Formula; Symmetry; Case; Theory; Remark; Result
O vacancy in an Mo(110)–m-HfO2(010)–Mo(110) sandwich containing 5.6 surplus O atoms per nm²; -; monoclinic HfO2 region, 9.4 Å away from the last atomic plane of the electrode at interface 1, bonded to 4×Hf, 9.4×10¹³ cm⁻²; LAK; one site in one model; "charge state at the electrode's Fermi level 0.00 e; number of Bader electrons that the electrode gains from the defect 0.00"
Ge (Fd-3m) doped with 1.56 at.% substitutional Te (6.8×10²⁰ cm⁻³); -; periodic charge-neutral doping, pristine r2SCAN lattice constants, SOC not included, using the L-valley conduction band edge; LAK on r2SCAN geometries; not checked against measurements; "energy of the conduction valley at Γ relative to the band edge (undoped host) 0.032 eV; change on doping in the energy of the conduction valley at Γ relative to the band edge 0.029 eV; energy of the conduction valley at 0.81 of the way from Γ to X relative to the band edge (undoped host) 0.301 eV; change on doping in the energy of the conduction valley at 0.81 of the way from Γ to X relative to the band edge -0.085 eV"
HCl adsorbed on the Cl-precovered Al-terminated θ-CuAl2(001) surface (9.6 Cl atoms/nm²); -; in-plane cell area 1.46 nm²; optB88-vdW//rev-vdW-DF2; "the same calculation in rev-vdW-DF2 missed its lab check on clean surfaces; the surface itself rearranges; the layer has a lower arrangement that the search missed; may include a further rebuilding of the surface"; adsorption energy (negative if bound) -0.49 eV
pair of neutral He and Be atoms in vacuum; -; lowest-energy state found, with respect to the isolated atoms; scalar-relativistic MP2; not checked against measurements; "interaction energy (2 Å apart) 0.565 eV; interaction energy (2.2 Å apart) 0.355 eV; interaction energy (2.4 Å apart) 0.216 eV; interaction energy (2.6 Å apart) 0.128 eV; interaction energy (2.8 Å apart) 0.074 eV; interaction energy (3 Å apart) 0.041 eV"
amorphous HfO2 with 6.7 OH per nm²; -; "reaction O-H* + HfI4 → O-HfI3* + HI at a full inhibitor layer of bis(dimethylamino)dimethylsilane (bound by SiMe2(NMe2)2 + H* → SiC4H12N* + C2H7N; 1.7 per nm²), 1.19 nm² cell, gas at 10 Pa"; transition-state theory on ωB97M-V//r2SCAN+rVV10; "not checked against measurements; an unconfirmed saddle; includes a rearrangement of the surface; one patch of a glass that a learned potential made; other bonds change too; with estimated vibrations"; "log10 of the net rate per site in s⁻¹, ignoring competing reactions (150 °C) 4.0; log10 of the net rate per site in s⁻¹, ignoring competing reactions (250 °C) 3.9; log10 of the net rate per site in s⁻¹, ignoring competing reactions (350 °C) 3.9"
initially unpassivated copper (111) surface with fluorine adsorbed to an areal density of 6.1 atoms/nm²; -; surface area of 0.66 nm² per cell; r2SCAN+rVV10; from a provisional projection; "mean ICOHP of the intact back bonds to Cu before the modification (surface Cu bonded to 1 F of the added atoms) -0.86 eV; mean ICOHP of the intact back bonds to Cu after the modification (surface Cu bonded to 1 F of the added atoms) -0.80 eV"
decomposition of chemisorbed or physisorbed CH3CH2CHC to surface-bound CH3CHCHC and H on Co/Si-terminated CoSi(100); -; -; RPBE//rev-vdW-DF2; not checked against measurements; reaction energy (each species adsorbed separately) 0.32 eV
alpha-cristobalite SiO2 (101) surface, single silanol coverage 4.9 /nm²; -; "reaction Zr-O-H* + HfCl4 → Zr-O-HfCl3* + HCl (next cycle's ligand exchange; following O-H* + ZrCl4 → O-ZrCl3* + HCl and then O-ZrCl3* + H2O → O-ZrCl2(OH)* + HCl and then O-ZrCl2(OH)* + H2O → O-ZrCl(OH)2* + HCl and then O-ZrCl(OH)2* + H2O → O-Zr(OH)3* + HCl; the grafted Zr is bonded to one O and one OH of the surface), A = 1.63 nm² per surface cell"; r2SCAN+rVV10; "this method missed its lab check on barriers; a lower path may exist"; "activation barrier (from the adsorbed state) 1.25 eV; transition-state energy (relative to the separated reactants) -0.86 eV; reverse barrier (from the adsorbed products) 0.02 eV; overall barrier (largest rise from any state to a later one, desorption included) 1.45 eV"
the gas-phase reaction Al(C2H5)2(MeCp) → AlH(C2H5)(MeCp) + C2H4; -; -; CCSD(T)//PBE0-D3(BJ); the same calculation in ωB97M-V missed its lab check; reaction enthalpy at 298 K 109.0 kJ/mol
L12 Al3Sc; Pm-3m, cubic; -; r2SCAN (VASP); not checked against measurements; "Fermi surface area summed over both spins 23.3 Å⁻²; mean Fermi velocity 9.40 ×10⁵ m/s; density of states at the Fermi level 0.295 states/(eV atom)"
Al3Zr; I4/mmm, tetragonal; vacant Al site, 4c sublattice of Al, Strukturbericht D0_23; r²SCAN; -; "relaxation volume (200-site supercell) -2.8 Å³; distance from the vacant site to the nearest Al atom 2.76 Å"
CoAl; Pm-3m; F migration by the interstitial mechanism; r²SCAN; "not checked against measurements; run without spin, though r2SCAN would give the crystal moments"; "migration barrier for diffusion in three dimensions (without zero-point energy) 0.22 eV; migration barrier for diffusion in three dimensions (with zero-point energy) 0.20 eV"
gaseous CHBrI; -; name: bromoiodomethyl radical; ωB97M-V//ωB97X-D3(BJ); -; "change in the cation's energy on relaxing from the neutral's geometry -0.18 eV; change in the anion's energy on relaxing from the neutral's geometry -0.97 eV"
antipolar orthorhombic (Pbca) ZrO2 co-doped with 6.25 cat.% In and 6.25 cat.% Ta; -; no applied stress, one SQS realization with cell contents Zr28In2Ta2O64; GGA-PBEsol; not checked against measurements; energy relative to the polar Pca21 phase -9.8 meV per formula unit
initially unpassivated aluminum (110) surface with chlorine adsorbed to an areal density of 1.1 atoms/nm²; -; removal of one surface atom as AlCl(g), surface area of 0.90 nm² per cell; RPBE//r2SCAN+rVV10; "not checked against measurements; an upper bound"; removal energy (at the easiest site found, with any ligands taken from the surface) 1.73 eV
C; Fd-3m, cubic; recoiling C atom, PKA coordinated by 4 C, 184-atom supercell, 0 K, recoil direction [-1 -0.32 -0.49], 54° from the direction to a bonded neighbor, impact parameter 0.4 Å with the C atom 2.9 Å ahead, single trajectory, PKA energy 42.8 eV; r2SCAN molecular dynamics; -; "distance of the struck atom from its site (at 24.88 fs) 2.87 Å; distance of the struck atom from its site (at 36.68 fs) 3.32 Å; distance of the struck atom from its site (at 53.62 fs) 3.06 Å; distance of the struck atom from its site (at 81.84 fs) 2.94 Å; distance of the struck atom from its site (at 120.42 fs) 3.09 Å"
AlEt3 adsorbed on TiN(111), with a full layer of NH in the places of the next N; -; adsorbed as the whole molecule, 1.08 per square nanometre; rev-vdW-DF2; "not checked against measurements; an idealized termination; counts from the monomer, though the vapour can be largely dimers"; adsorption energy (negative if bound) -0.93 eV
gaseous Bi(OtBu)3; -; -; PBE0-D3(BJ); -; "dipole moment 2.48 D; HOMO energy -7.02 eV; calculated HOMO-LUMO gap 6.40 eV; zero-point energy 986.2 kJ/mol; standard entropy at 298 K 650 J/(mol K); harmonic wavenumber of the strongest infrared band 968 cm-1"
Zn/Ta co-doped rocksalt GaN with 4.17% Zn and 2.08% Ta on the cation sites; -; no applied stress, one SQS realization with cell contents Ga45Zn2TaN48; r2SCAN+rVV10; -; "mean Bader charge of Ga 1.76 e; mean Bader charge of Ta 2.69 e; mean Bader charge of Zn 1.22 e; mean Bader charge of N -1.76 e"
clean (0001) surface of ruthenium; -; "HfCl4 adsorbed on a full inhibitor layer of methanethiol (bound by MeSH → CH3S* + ½ H2; 6.3 per nm²), less one molecule per cell,, A = 1.57 nm² per cell"; transition-state theory on r2SCAN+rVV10; "not checked against measurements; with estimated vibrations"; "Arrhenius activation energy of molecular desorption (250 °C) 1.84 eV; log10 of the prefactor of molecular desorption in s⁻¹ (250 °C) 17.6; log10 of the rate constant of molecular desorption in s⁻¹ (150 °C) -4.4; log10 of the rate constant of molecular desorption in s⁻¹ (250 °C) -0.2; log10 of the rate constant of molecular desorption in s⁻¹ (350 °C) 2.7"
gas-phase reaction Ti(CH3CH(CH3)O)4 → Ti(CH3CH(CH3)O)3(CH3CHO) + CH3; -; -; rev-vdW-DF2//PBE0-D3(BJ); not checked against measurements; reaction enthalpy at 298 K 328.0 kJ/mol
AlMe2Cl adsorbed on the bare RuAl(110) surface; -; coverage 1.00 per nm², reacted: split into AlC2H6 (on Ru) and Cl (on Al and Ru), 1 Al-Cl bond opened; vdW-DF2; "the same calculation in r2SCAN+rVV10 missed its lab check; counts from the monomer, though the vapour can be largely dimers; other products may be lower"; reactive adsorption energy from the gas (negative if exothermic) -1.02 eV
transition state of the gas-phase abstraction Cu(iPr-amd) + Cl → Cu(CH3CH(CH3)NC(CH3)NC(CH3)CH3) + HCl; -; "doublet path; iPr-amd: N,N'-diisopropylacetamidinate"; ωB97X-D3(BJ); -; "magnitude of the imaginary frequency 359 cm-1; Cu-Cl distance (additional bond between the two reactants) 2.29 Å; Cu-Cl Mayer bond order (additional bond between the two reactants) 0.48; total Hirshfeld charge on the first reactant's atoms 0.03 e; net spin population on the first reactant's atoms 0.95"
hydrogen interstitial defect in amorphous In-Ga-Zn oxide of metal composition In:Ga:Zn = 2:1:3; -; N = 162 atoms, sample 7; r2SCAN + transition-state theory; "a learned potential made the glass; not checked against measurements"; "ratio of the proton's diffusivity to the deuteron's (at 100 °C) 4.4; ratio of the proton's diffusivity to the deuteron's (at 200 °C) 2.7; ratio of the proton's diffusivity to the deuteron's (at 300 °C) 2.2; ratio of the proton's diffusivity to the deuteron's (at 400 °C) 1.9"